Within r2SCAN hyperfine tensors, 3C-SiC:NV⁻ (2.3% C-13, 2.1% Si-29) with one back Sn at an applied strain of (−0.7, −0.7, 0)% is found to have a nuclear memories per centre of 0.538. Within VASP (PBE) and PyCCE, NV⁻ in diamond with back Ge+Ge+Ge at (+2, +2, −2)% strain, 0.57% ¹³C is found to have a nuclear memories per centre of 0.143, a Ramsey time T2* of 3.98 µs and a Hahn-echo time T2 of 1.70 ms.